compound, symmetry, method, result
Mg2HfPb, P4/mmm, HSE06, Debye characteristic temperature from elastic data 272.1 K
CaPdP, Pmc21, HSE06, E_form -1.16 eV/atom